Simulation summary

[rev-vdW-DF2] tetragonal LaRhSn3 (space group I4mm): volume = 26 Å³ per atom
[DFT-PBE] Cs4BiSbCl12 (space group P-3m1): calculated band gap = 0.3 eV
[DFT-r2SCAN] WMo2ReS8 (space group Pmm2), +1.2% uniaxial strain along [010]: density of states within about 0.4 eV of the Fermi level = 0.224 states/eV per atom
[DFT (LDA)] monoclinic ZrSnHf2Si2O12 (space group C2), uniaxial ε_[010] = -3%, ε⊥ = 0 (remark: doubtful): hole mass (harmonic mean over directions) = 3.485 m_e
[DFT (LDA)] orthorhombic AuO2 (space group Fmmm) (remark: doubtful: it relaxed to a cell whose proportions differ from the given one's by over 8%): calculated band gap = 0.0 eV
[DFT-PBEsol] monoclinic Zn2SnSiO6 (space group P21/c): volume = 10 Å³ per atom
[DFT-r2SCAN] cubic FeF3 (space group Pm-3m), -0.8% biaxial strain parallel to (001): net magnetic moment = 1.2 μB per atom
[DFT-PBEsol] RuPdNi2Ge4 (space group Pm), -2.25% biaxial strain in the (001) plane, other dimensions held: density of states within about 0.2 eV of the Fermi level = 0.284 states/eV per atom, energy relative to the unstrained cell = 18.21 meV/atom, mean in-plane stress, positive in tension = -9.482 GPa
[revTPSS] trigonal AlB2As2P (space group P3m1): density of states within about 0.4 eV of the Fermi level = 0.115 states/eV per atom
[DFT-r2SCAN] cubic CuNi3 (space group Pm-3m), 6 GPa: mean Fermi velocity = 3.591 10⁵ m/s, largest spin moment on one atom = 0.601 μB
[WC] orthorhombic FePtNi2 (space group Pmmm), +0.8% biaxial strain parallel to (001): net magnetic moment = 1.1 μB per atom
[DFT-r2SCAN] TiPtCuAl3 (space group Amm2), at 1.5 GPa: lattice constant a = 3.891 Å, lattice constant b = 3.696 Å, lattice constant c = 11.95 Å, density = 7.485 g/cm³, mean distance to the nearest neighbour = 2.671 Å, shortest distance from Al to its first shell of neighbours = 2.645 Å
[DFT-PBE] LiNiO6Cl (space group P312), +2% biaxial strain in the (11-20) plane, other dimensions held: hole mass (harmonic mean over directions) = 4.227 m_e, energy relative to the unstrained cell = 3.599 meV/atom, mean in-plane stress, positive in tension = 3.344 GPa
[DFT-r2SCAN] trigonal Cd3Zn5S8 (space group P3m1), +1% uniaxial deformation along [1-100]: energy relative to the unstrained cell = 0.375 meV/atom, uniaxial stress, positive in tension = 0.691 GPa
[DFT-PBE] orthorhombic Ta8C3N5 (space group Pmm2), ordered Pmm2 structure with 46% unlike-atom pairs: volume = 11 Å³ per atom
[DFT-PBE] monoclinic In2GaAs3 (space group Cc), [001]–[010] shear strain: +1.5%: mean distance to the nearest neighbour = 2.558 Å, shortest distance from Ga to its first shell of neighbours = 2.501 Å, longest distance from Ga to its first shell of neighbours = 2.530 Å
[DFT-PBE] huanzalaite (MgWO4): mean distance from the Mg site to its 6 nearest neighbours = 2.118 Å
[PET-MAD-S 1.6 (machine-learned potential)] monoclinic Pt2Pd2GeSi3 (space group Pm): bulk modulus = 155 GPa
[DFT-PBEsol] rhombohedral SnGeTe2 (space group R-3m), +1% biaxial strain parallel to (11-20): volume = 29 Å³ per atom
[DFT-PBE] rhombohedral Sc3In2N5 (space group R-3m): lattice constant a = 3.267 Å, lattice constant c = 39.38 Å, density = 5.947 g/cm³, mean distance to the nearest neighbour = 2.279 Å
[DFT-PBE] Sn4PbS3Te2 (space group R3m): density = 6.013 g/cm³, mean distance to the nearest neighbour = 2.971 Å, lattice constant a = 4.315 Å, lattice constant c = 53.09 Å, mean distance from the Pb site to its 6 nearest neighbours = 3.033 Å
[MACE-MPA-0 (machine-learned potential)] cubic Hf (space group Fm-3m): shear modulus (Hill average) = 30.42 GPa, Young's modulus (Hill average) = 83.56 GPa, energy relative to the hcp structure = 71.31 meV/atom, Poisson's ratio (Hill average) = 0.373, longitudinal speed of sound in a polycrystal = 3.362 km/s, transverse speed of sound in a polycrystal = 1.511 km/s [observed: Hf (P63/mmc): longitudinal speed of sound = 3840 m/s (polycrystal); Hf (hcp, P63/mmc): shear modulus = 56 GPa, Poisson's ratio = 0.26, transverse speed of sound = 2000 m/s; Hf (hexagonal, P63/mmc): Young's modulus = 138 GPa (298 K)]
[HSE06@PBE] orthorhombic Cs3Rb3O2Br2 (space group Fmmm): calculated smallest direct gap = 1.672 eV
[GW (G0W0@PBE)] rock salt BaS (space group Fm-3m): calculated band gap = 3.4 eV [observed: band gap = 3.78 eV]